r2SCAN+rVV10 gives the (0001) face of 1T-CoTe₂ (top layer Te, then Co) a specific surface energy of 0.35 J m-2.

r²SCAN predicts that the (110) surface of HfV2 (I4122) (ending in half a plane of Hf over 2 V) has a specific surface energy of 2.34 J m-2.

r²SCAN gives the (10-12) surface of Ti3SiC2 (P63/mmc) (ending in half a plane of Si2C2 over Ti) a specific surface energy of 2.59 J m-2.

r²SCAN predicts that the (001) face of tetragonal LaOs₂Si₂ (lanthanum osmium silicide) (I4/mmm) (top layer half a layer of La, then Si) has a specific surface energy of 1.41 J m-2.

r²SCAN predicts that the (01-12) surface of BaGa2O(BO3)2 (R32) (ending in O (out of OB) over B (out of OB) and O) has a specific surface energy of 1.42 J m-2.

r2SCAN+rVV10 gives the (110) surface of AsSe2 (C2/m) (ending in As over AsSe) a specific surface energy of 0.31 J m-2.

r2SCAN+rVV10 predicts that the (100) face of tetragonal BaSe₃ (barium selenide) (P-42₁m) (top layer Se, then BaSe) has a specific surface energy of 0.53 J m-2.

r²SCAN predicts that the (0001) face of Ni3Sn-type Al₃La (P6₃/mmc) (top layer Al3La, then Al3La) has a specific surface energy of 1.26 J m-2.

r²SCAN predicts that the (011) face of monoclinic Na₃SbO₄ (P2/c) (top layer O, then 2 Na) has a specific surface energy of 0.72 J m-2.

r²SCAN predicts that the (100) face of orthorhombic ScPd₂Sn₂ intermetallic (Pmmn) (top layer ScPd₂Sn₂, then ScPd₂Sn₂) has a specific surface energy of 1.05 J m-2.

r²SCAN gives the (0001) surface of Sc5Sn3Si (P63/mcm) (ending in half a plane of Sc2Si over Sc3Sn3) a specific surface energy of 1.17 J m-2.

r²SCAN predicts that the (10-10) face of hexagonal MnRuAs (manganese ruthenium arsenide) (P-62m) (top layer Mn, then As) has a specific surface energy of 1.62 J m-2.

r2SCAN+U gives the (11-1) face of monoclinic MnTaO₄ (manganese tantalum oxide) (P2/c) (top layer O, then O, O and MnTa) a specific surface energy of 0.81 J m-2.

r2SCAN+rVV10 predicts that the (0001) face of rhombohedral Ba₂N (barium nitride) (R-3m) (top layer Ba, then N) has a specific surface energy of 0.38 J m-2.

r2SCAN+rVV10 predicts that the (001) face of beta-AuSe (top layer half a layer of Au, then Se) has a specific surface energy of 0.51 J m-2.

r²SCAN gives the (311) face of spinel In₂MgO₄ (top layer half a layer of In, then 3 O) a specific surface energy of 1.64 J m-2.

r²SCAN gives the (10-11) face of rhombohedral Y₄Ag₂GaAl intermetallic (R-3m) (top layer half a layer of Al, then Y) a specific surface energy of 1.32 J m-2.

r2SCAN+U gives the (10-1) face of triclinic ZnNi₉O₁₀ (zinc nickel oxide) (P-1) (top layer 2 O (out of Ni₂O₂), then 2 Ni (out of Ni₂O₂), Ni₂O₂ and ZnNiO₂) a specific surface energy of 2.35 J m-2.

r2SCAN+rVV10 predicts that the (010) face of monoclinic Sr₅SeS₄ (C2/m) (top layer Sr₅SeS₄, then Sr₅SeS₄) has a specific surface energy of 1.02 J m-2.

r²SCAN gives the (111) face of monoclinic YBiO₄ (yttrium bismuth oxide) (P2/c) (top layer half a layer of O, then O, half a layer of O and O) a specific surface energy of 1.02 J m-2.

r²SCAN gives the (010) face of orthorhombic BaAl₄S₇ (barium aluminum sulfide) (Pmn2₁) (top layer BaS₃, then 2 Al) a specific surface energy of 0.61 J m-2.

r²SCAN gives the (0001) surface of Zr3TiN4 (R-3m) (ending in half a plane of Ti over N) a specific surface energy of 2.80 J m-2.

r²SCAN gives the (100) face of FeSi-type AlPd (top layer AlPd, then AlPd) a specific surface energy of 1.52 J m-2.

r²SCAN gives the (001) surface of BaZn2Al2 (I4/mmm) (ending in half a plane of Ba over Zn) a specific surface energy of 0.97 J m-2.

r²SCAN gives the (301) face of tetragonal CoNi₈ intermetallic (I4/mmm) (top layer CoNi₈, then CoNi₈) a specific surface energy of 2.18 J m-2.

r²SCAN predicts that the (100) surface of Cu2MgO3 (Pmmn) (ending in Cu2MgO3 over Cu2MgO3) has a specific surface energy of 1.15 J m-2.

r²SCAN predicts that the (100) surface of ScNiP (Pnma) (ending in Sc over Ni) has a specific surface energy of 2.00 J m-2.

r²SCAN predicts that the (001) face of monoclinic La₃Ni₄Ga₂ intermetallic (C2/m) (top layer La, then Ni) has a specific surface energy of 0.90 J m-2.

r²SCAN gives the (010) surface of Ho(TeO3)Cl (Pnma) (ending in O over HoTeOCl) a specific surface energy of 0.52 J m-2.

r2SCAN+rVV10 predicts that the (110) face of orthorhombic Sr₂Bi₃ intermetallic (Pnna) (top layer Bi, then Bi and Bi) has a specific surface energy of 0.52 J m-2.

r2SCAN+U+rVV10 gives the (001) face of triclinic MnSb₂F₁₂ (P-1) (top layer F, then F, F and Sb) a specific surface energy of 0.15 J m-2.

r²SCAN gives the (10-2) surface of Magnéli phase V5O9 (P-1) (ending in half a plane of O over 2 O and O) a specific surface energy of 0.93 J m-2.